Relaxed structures from a DFT study of Ni on Ga's site at the Ga core of the 90° Shockley partial in GaAs (F-43m)

They can include metastable forms and reference structures, such as a clean host or a free molecule. Learned potentials proposed many of the starting structures, and made any amorphous part.

The defect in the dipole's cell (As288Ga287Ni, net moment 1 μB), relaxed in r2SCAN:
576
Lattice="19.6274 -19.6999 0.0151 21.968 19.6999 -0.0305 0 0 16.0337" pbc="T T T"
Ga 22.715 -15.989 0.009
As 15.68 -13.529 0.011
As 22.619 -13.534 0.007
Ga 18.001 -12.707 0.012
As 10.986 -10.238 0.023
As 17.971 -10.249 0.01
Ga 20.29 -9.432 0.007
As 20.327 -6.974 0.007
As 27.204 -6.995 0
Ga 22.643 -6.152 0.003
Ga 29.507 -6.206 0.019
Ga 15.707 -6.138 0.004
Ga 8.678 -5.999 0.017
As 22.765 -3.692 0.001
As 29.562 -3.747 0.013
Ga 3.812 -2.859 0.013
Ga 18.185 -2.871 0.001
Ga 25.084 -2.864 -0.007
Ni 10.886 -2.696 0
As 18.528 -0.425 -0.001
Ga 1.1 0.418 0.019
Ga 7.904 0.447 0.031
As 35.443 2.829 0.004
As 21.143 2.873 -0.004
As 14.341 2.967 -0.009
Ga 16.627 3.732 0
Ga 23.475 3.716 -0.006
Ga 37.755 3.714 -0.012
As 30.604 6.115 0.031
As 16.702 6.17 0.005
As 23.591 6.174 -0.002
Ga 18.997 6.983 -0.002
Ga 25.923 6.999 0.002
Ga 32.94 6.972 0.001
As 12.134 9.397 -0.011
As 19.022 9.431 0.003
As 25.971 9.467 -0.001
Ga 14.429 10.195 0.026
Ga 21.32 10.263 -0.006
Ga 28.303 10.312 0.011
As 21.284 12.719 -0.009
As 28.304 12.797 -0.005
Ga 16.688 13.459 -0.009
Ga 23.588 13.547 -0.012
As 23.474 16.003 -0.022
Ga 18.848 16.797 -0.02
As 3.442 -0.409 0.072
Ga 30.586 3.628 0.086
As 14.405 12.636 0.069
Ga 31.872 -3.019 0.216
Ga 13.869 0.577 0.225
As 32.427 -0.627 0.724
Ga 11.607 0.499 1.306
As 34.721 -0.617 1.742
As 12.241 -3.598 1.792
As 28.79 -0.475 1.948
Ga 24.325 0.428 1.932
As 10.935 2.862 1.893
Ga 8.702 7.002 1.947
As 16.979 -16.815 2.012
Ga 19.283 -15.983 2.015
As 19.169 -13.532 2.013
As 26.041 -13.502 1.988
Ga 14.474 -12.739 2.018
Ga 21.474 -12.712 2.011
As 14.47 -10.259 2.012
As 21.44 -10.258 2.008
As 28.307 -10.266 1.989
Ga 30.616 -9.517 2.002
Ga 9.824 -9.363 2.027
Ga 16.805 -9.431 2.017
Ga 23.741 -9.432 2.007
As 30.607 -7.088 2.008
As 16.846 -6.965 2.022
As 23.771 -6.981 2.006
As 9.856 -6.868 2.018
Ga 19.18 -6.153 2.014
Ga 26.076 -6.178 2.001
Ga 12.22 -6.049 1.974
As 19.308 -3.692 2.017
As 26.168 -3.719 1.998
As 5.043 -3.65 2.019
Ga 35.105 -3.037 2.008
Ga 14.654 -2.858 1.986
Ga 21.643 -2.858 2.002
Ga 28.47 -2.934 2.013
Ga 7.373 -2.764 2.036
As 15.179 -0.426 2.044
As 21.971 -0.409 1.983
Ga 17.472 0.404 2.022
Ga 39.268 0.432 1.971
As 4.228 2.877 1.997
As 17.71 2.861 2.003
As 24.637 2.877 1.987
Ga 34.154 3.581 2.009
Ga 20.015 3.696 2.002
Ga 27.009 3.678 1.997
Ga 6.48 3.759 1.966
Ga 13.185 3.769 1.97
As 27.092 6.149 2
As 34.101 6.082 1.996
As 13.255 6.198 2.001
As 20.128 6.152 2.002
Ga 15.561 6.96 2.009
Ga 22.437 6.991 2.001
Ga 29.439 6.96 2.039
As 15.575 9.401 2.025
As 22.479 9.45 2
As 29.471 9.451 2.014
Ga 17.866 10.229 2.008
Ga 24.795 10.282 2
As 17.831 12.68 2.007
As 24.775 12.744 1.993
Ga 20.116 13.52 1.996
Ga 27.097 13.59 1.997
As 20.003 15.975 1.984
Ga 22.283 16.816 1.98
As 21.953 19.273 1.983
Ga 32.891 -6.308 2.115
Ga 4.646 0.431 2.057
As 31.707 2.776 2.138
As 32.854 -3.875 2.239
As 7.033 -0.317 2.182
Ga 31.033 0.4 2.453
As 11.775 -0.402 3.646
Ga 11.221 -2.806 3.877
As 38.071 -0.43 3.913
Ga 27.645 0.408 3.903
Ga 35.689 0.417 3.879
Ga 9.853 3.788 3.921
As 9.845 6.221 3.941
As 20.435 -16.823 4.017
Ga 22.725 -15.992 4.021
As 15.676 -13.542 4.017
As 22.615 -13.542 4.015
Ga 17.999 -12.717 4.016
Ga 24.906 -12.72 4.009
As 10.985 -10.25 4.025
As 17.974 -10.259 4.016
As 24.865 -10.275 4.009
Ga 27.162 -9.484 3.999
Ga 13.315 -9.394 4.016
Ga 20.292 -9.439 4.013
As 20.331 -6.983 4.012
As 27.161 -7.049 4.006
As 13.344 -6.916 4.006
Ga 29.469 -6.338 4.012
Ga 22.643 -6.153 4.008
Ga 15.693 -6.115 4.03
Ga 8.684 -5.989 4.023
As 29.461 -3.922 4.001
As 36.235 -3.771 4.031
As 15.788 -3.651 4.033
As 22.762 -3.698 4.003
As 8.707 -3.484 4.019
Ga 3.795 -2.871 4.013
Ga 18.163 -2.855 4.02
Ga 25.075 -2.877 3.999
As 3.443 -0.418 4.01
As 25.346 -0.422 3.973
Ga 1.124 0.422 3.991
Ga 14.062 0.387 4.043
Ga 20.862 0.42 4.017
As 28.148 2.832 4.024
As 14.283 2.858 3.959
As 21.152 2.871 4.002
As 35.413 2.86 3.996
As 7.566 3.001 3.99
Ga 16.578 3.678 4
Ga 23.484 3.705 3.995
Ga 37.752 3.702 3.978
As 16.68 6.132 4.011
As 23.596 6.167 4
Ga 12.135 7.004 4.001
Ga 18.98 6.958 4.004
Ga 25.927 6.994 4.002
Ga 32.94 6.956 4.008
As 12.13 9.432 4.008
As 19.013 9.411 4.006
As 25.974 9.464 4.001
Ga 14.439 10.186 4.037
Ga 21.311 10.251 4.004
Ga 28.305 10.313 4.01
As 21.277 12.708 3.999
As 28.314 12.796 3.998
Ga 16.688 13.477 4.018
Ga 23.58 13.536 3.994
As 23.462 15.991 3.983
Ga 18.849 16.817 3.98
As 18.511 -0.409 4.065
Ga 30.568 3.619 4.132
As 30.596 6.106 4.072
As 14.423 12.616 4.078
Ga 31.669 -3.046 4.243
Ga 8.066 0.612 4.271
As 31.153 -0.64 4.77
Ga 10.307 0.582 5.31
As 28.85 -0.623 5.762
As 34.774 -0.48 5.927
Ga 39.246 0.42 5.927
As 10.938 2.908 5.901
As 16.955 -16.824 6.017
Ga 19.268 -15.996 6.019
As 19.159 -13.541 6.023
As 26.041 -13.503 6.025
Ga 14.51 -12.703 6.024
Ga 21.467 -12.722 6.021
As 21.432 -10.266 6.02
As 28.311 -10.268 6.002
As 14.491 -10.24 6.016
Ga 30.612 -9.492 6.029
Ga 9.821 -9.385 6.031
Ga 16.821 -9.426 6.02
Ga 23.733 -9.443 6.011
As 30.606 -7.061 6.038
As 16.865 -6.968 6.018
As 23.758 -6.994 6.014
As 9.833 -6.896 6.028
Ga 19.194 -6.153 6.017
Ga 26.063 -6.208 6.013
Ga 12.186 -6.059 6.018
As 26.128 -3.76 6.012
As 5.004 -3.696 6.011
As 19.321 -3.697 6.011
As 12.233 -3.575 6.008
Ga 28.426 -3.029 5.986
Ga 21.654 -2.864 6.011
Ga 35.078 -2.945 6.018
Ga 7.315 -2.813 6.004
As 21.982 -0.416 6.014
Ga 4.47 0.416 6.048
Ga 24.301 0.439 5.996
As 4.228 2.878 6.011
As 17.694 2.86 6.01
As 24.618 2.884 6.008
Ga 13.227 3.703 5.971
Ga 20.01 3.685 6.003
Ga 26.974 3.702 6.001
Ga 34.231 3.696 6.038
Ga 6.491 3.758 6.018
As 20.122 6.145 6.008
As 13.256 6.154 5.99
As 27.077 6.163 6.014
As 34.153 6.159 6.012
Ga 8.708 6.993 5.963
Ga 15.554 6.952 6.017
Ga 22.433 6.977 6.004
Ga 29.421 6.98 6.049
As 15.576 9.395 6.038
As 22.471 9.435 6.006
As 29.459 9.457 6.023
Ga 17.87 10.217 6.011
Ga 24.786 10.26 6.005
As 17.841 12.664 6.009
As 24.755 12.719 5.999
Ga 20.119 13.528 6.001
Ga 27.072 13.55 5.996
As 20.007 15.986 5.988
Ga 22.29 16.826 5.987
As 21.971 19.285 5.96
Ga 32.9 -6.296 6.092
Ga 14.645 -2.797 6.056
As 6.75 -0.402 6.078
Ga 17.326 0.413 6.069
As 32.867 -3.861 6.173
As 14.937 -0.345 6.192
As 31.905 2.827 6.152
Ga 32.548 0.444 6.46
As 10.194 -0.397 7.624
Ga 10.82 -2.784 7.919
As 25.504 -0.421 7.938
Ga 27.896 0.42 7.898
Ga 35.927 0.393 7.883
Ga 9.871 3.761 7.92
As 20.426 -16.825 8.025
Ga 22.717 -15.995 8.024
As 15.679 -13.531 8.032
As 22.621 -13.538 8.024
Ga 18.001 -12.71 8.03
Ga 24.903 -12.678 8.016
As 17.973 -10.251 8.029
As 10.982 -10.245 8.041
As 24.879 -10.236 8.017
Ga 13.318 -9.414 8.022
Ga 20.291 -9.433 8.025
Ga 27.186 -9.447 8.008
As 20.33 -6.975 8.026
As 27.205 -6.997 8.018
As 13.36 -6.944 8.003
Ga 22.645 -6.151 8.021
Ga 29.507 -6.207 8.036
Ga 8.602 -6.115 8.035
Ga 15.709 -6.142 8.022
As 36.228 -3.797 8.004
As 8.505 -3.659 8.03
As 15.834 -3.687 8.017
As 22.766 -3.691 8.019
As 29.562 -3.747 8.03
Ga 3.811 -2.866 8.027
Ga 18.192 -2.872 8.02
Ga 25.085 -2.864 8.011
As 18.533 -0.427 8.017
As 38.223 -0.437 7.964
Ga 1.1 0.416 8.033
Ga 20.852 0.421 8.001
As 35.441 2.829 8.021
As 7.625 2.877 7.994
As 21.14 2.87 8.012
As 28.183 2.859 7.983
As 14.359 2.992 8.006
Ga 16.64 3.746 8.015
Ga 23.47 3.709 8.01
Ga 37.754 3.712 8.006
As 30.601 6.111 8.048
As 9.842 6.196 7.961
As 16.711 6.181 8.022
As 23.582 6.164 8.014
Ga 12.139 6.972 7.991
Ga 19.004 6.988 8.015
Ga 25.911 6.98 8.019
Ga 32.939 6.967 8.018
As 12.135 9.404 8.004
As 19.025 9.435 8.019
As 25.949 9.44 8.016
Ga 14.431 10.199 8.042
Ga 21.321 10.264 8.011
Ga 28.275 10.267 8.028
As 21.282 12.719 8.007
As 28.25 12.73 8.011
Ga 16.69 13.461 8.007
Ga 23.586 13.544 8.004
As 23.473 15.999 7.993
Ga 18.849 16.798 7.995
As 3.439 -0.416 8.083
Ga 7.906 0.397 8.058
Ga 30.584 3.626 8.102
As 14.406 12.639 8.085
Ga 31.872 -3.018 8.233
Ga 13.896 0.607 8.276
As 32.427 -0.627 8.742
Ga 11.647 0.598 9.298
As 34.721 -0.617 9.759
As 12.24 -3.566 9.89
Ga 24.326 0.428 9.95
As 10.971 2.917 9.906
As 16.978 -16.817 10.029
Ga 19.282 -15.984 10.03
As 19.169 -13.533 10.03
As 26.043 -13.507 10.003
Ga 14.472 -12.738 10.037
Ga 21.474 -12.712 10.025
As 14.467 -10.256 10.035
As 21.441 -10.258 10.025
As 28.31 -10.272 10.009
Ga 30.617 -9.517 10.018
Ga 16.804 -9.432 10.034
Ga 23.742 -9.432 10.024
As 30.608 -7.088 10.025
As 16.847 -6.966 10.04
As 23.773 -6.98 10.024
As 9.833 -6.887 10.039
Ga 19.181 -6.152 10.031
Ga 26.078 -6.178 10.019
Ga 12.187 -6.045 9.972
As 5.024 -3.668 10.041
As 19.306 -3.692 10.037
As 26.168 -3.719 10.016
Ga 35.105 -3.037 10.024
Ga 21.643 -2.858 10.02
Ga 28.471 -2.934 10.031
Ga 14.684 -2.819 10.003
As 28.789 -0.474 9.966
As 21.972 -0.409 10.001
Ga 17.497 0.407 10.048
Ga 39.269 0.431 9.987
As 4.231 2.873 10.011
As 17.715 2.865 10.02
As 24.635 2.875 10.004
Ga 34.153 3.581 10.027
Ga 20.017 3.697 10.02
Ga 27.007 3.675 10.015
Ga 6.485 3.754 9.967
Ga 13.212 3.811 9.984
As 27.089 6.144 10.018
As 34.1 6.082 10.015
As 13.27 6.23 10.017
As 20.128 6.153 10.02
Ga 8.707 6.993 9.966
Ga 15.575 6.978 10.026
Ga 22.435 6.988 10.02
As 15.583 9.415 10.042
As 22.474 9.446 10.018
As 29.466 9.44 10.033
Ga 17.872 10.237 10.025
Ga 24.788 10.274 10.019
As 17.834 12.685 10.024
As 24.763 12.734 10.013
Ga 20.119 13.523 10.014
Ga 27.082 13.572 10.019
As 20.004 15.976 10
Ga 22.285 16.816 9.996
As 21.954 19.272 9.998
Ga 9.82 -9.377 10.05
Ga 32.892 -6.308 10.132
Ga 7.349 -2.802 10.08
As 15.208 -0.406 10.074
Ga 4.633 0.425 10.069
Ga 29.437 6.953 10.059
As 7.01 -0.348 10.191
As 31.706 2.777 10.156
As 32.855 -3.876 10.256
Ga 31.033 0.4 10.471
As 11.752 -0.372 11.631
As 38.072 -0.431 11.93
Ga 27.645 0.408 11.921
Ga 35.689 0.417 11.897
Ga 9.859 3.768 11.941
As 20.433 -16.823 12.033
Ga 22.722 -15.99 12.03
As 15.676 -13.541 12.034
As 22.615 -13.541 12.029
Ga 17.999 -12.717 12.032
Ga 24.906 -12.719 12.02
As 17.974 -10.259 12.032
As 24.866 -10.274 12.024
As 10.984 -10.246 12.05
Ga 27.163 -9.486 12.015
Ga 13.307 -9.37 12.032
Ga 20.292 -9.439 12.029
As 27.162 -7.05 12.024
As 20.331 -6.982 12.029
As 13.327 -6.88 12.018
Ga 29.47 -6.339 12.029
Ga 22.643 -6.153 12.025
Ga 15.686 -6.107 12.039
As 29.462 -3.922 12.019
As 36.235 -3.771 12.048
As 22.762 -3.697 12.021
Ga 3.788 -2.874 12.035
Ga 18.156 -2.852 12.039
Ga 25.075 -2.876 12.016
Ga 11.218 -2.769 11.988
As 3.437 -0.42 12.026
As 25.347 -0.421 11.991
Ga 1.12 0.422 12.008
Ga 20.871 0.421 12.039
As 28.148 2.833 12.043
As 14.285 2.865 11.972
As 21.153 2.872 12.021
As 35.413 2.86 12.014
As 7.563 2.998 11.997
Ga 16.58 3.68 12.018
Ga 23.484 3.706 12.013
Ga 37.752 3.701 11.995
As 16.682 6.135 12.028
As 9.85 6.206 11.966
As 23.597 6.168 12.018
Ga 12.136 7.004 12.02
Ga 18.981 6.96 12.023
Ga 25.927 6.995 12.019
Ga 32.941 6.959 12.029
As 12.129 9.432 12.027
As 19.014 9.412 12.025
As 25.974 9.465 12.019
Ga 21.312 10.252 12.023
Ga 28.305 10.314 12.028
As 21.277 12.707 12.018
As 28.314 12.797 12.018
Ga 16.688 13.477 12.036
Ga 23.58 13.536 12.015
As 23.457 15.989 12.003
Ga 18.85 16.817 11.997
Ga 8.681 -5.982 12.051
As 15.775 -3.644 12.056
As 8.703 -3.477 12.052
As 18.523 -0.409 12.09
Ga 14.046 0.394 12.057
As 30.597 6.109 12.092
Ga 14.438 10.185 12.055
As 14.423 12.616 12.096
Ga 30.568 3.62 12.151
Ga 31.67 -3.046 12.26
Ga 8.01 0.602 12.271
As 31.154 -0.64 12.787
Ga 10.258 0.564 13.283
As 28.85 -0.623 13.78
As 34.774 -0.481 13.944
Ga 39.246 0.42 13.944
As 10.936 2.873 13.936
As 16.956 -16.824 14.033
Ga 19.268 -15.995 14.036
As 19.159 -13.54 14.039
As 26.038 -13.499 14.039
Ga 14.51 -12.696 14.037
Ga 21.466 -12.721 14.036
As 21.432 -10.266 14.036
As 28.311 -10.271 14.02
As 14.489 -10.231 14.026
Ga 30.611 -9.494 14.048
Ga 16.82 -9.42 14.034
Ga 23.733 -9.443 14.027
As 16.859 -6.963 14.029
As 23.757 -6.994 14.031
As 9.852 -6.868 14.048
Ga 19.19 -6.152 14.032
Ga 26.062 -6.207 14.028
Ga 12.191 -5.988 14.042
As 26.129 -3.759 14.028
As 5.005 -3.684 14.033
As 19.318 -3.697 14.028
Ga 28.426 -3.028 14.003
Ga 21.651 -2.863 14.027
Ga 35.078 -2.946 14.035
Ga 7.318 -2.795 14.042
As 21.986 -0.416 14.035
Ga 24.304 0.441 14.016
As 4.22 2.888 14.025
As 17.691 2.859 14.028
As 24.621 2.887 14.026
Ga 13.223 3.691 13.986
Ga 20.009 3.686 14.022
Ga 26.976 3.707 14.02
Ga 6.484 3.764 14.023
As 13.251 6.144 14.008
As 20.123 6.146 14.027
As 27.081 6.17 14.031
As 34.155 6.16 14.03
Ga 15.55 6.945 14.034
Ga 8.709 6.988 13.981
Ga 22.436 6.98 14.023
As 22.475 9.438 14.025
As 29.466 9.47 14.041
Ga 17.867 10.214 14.029
Ga 24.791 10.267 14.024
As 17.84 12.662 14.028
As 24.764 12.726 14.019
Ga 20.118 13.527 14.019
Ga 27.083 13.565 14.019
As 20.005 15.986 14.006
Ga 22.287 16.826 14.006
As 21.971 19.286 13.98
Ga 9.825 -9.364 14.054
As 30.605 -7.062 14.057
Ga 32.9 -6.297 14.11
As 12.171 -3.506 14.144
Ga 14.594 -2.815 14.08
As 6.729 -0.39 14.101
Ga 4.452 0.431 14.063
Ga 17.321 0.413 14.084
Ga 34.233 3.697 14.056
Ga 29.424 6.989 14.069
As 15.573 9.39 14.056
As 32.867 -3.862 14.19
As 14.932 -0.36 14.194
As 31.907 2.828 14.169
Ga 32.548 0.444 14.477
As 10.133 -0.502 15.596
Ga 27.898 0.421 15.915
Ga 35.927 0.392 15.9
Ga 9.873 3.754 15.945
As 20.426 -16.824 16.043
Ga 24.901 -12.678 16.033
As 24.878 -10.235 16.033
Ga 13.322 -9.404 16.033
Ga 27.184 -9.444 16.023
As 13.361 -6.937 16.013
As 36.227 -3.798 16.022
As 15.83 -3.684 16.029
As 8.628 -3.485 16.032
As 25.506 -0.42 15.955
As 38.222 -0.437 15.982
Ga 20.849 0.423 16.018
As 7.613 2.907 16.008
As 28.185 2.861 16
As 9.84 6.19 15.981
Ga 12.137 6.964 16.01
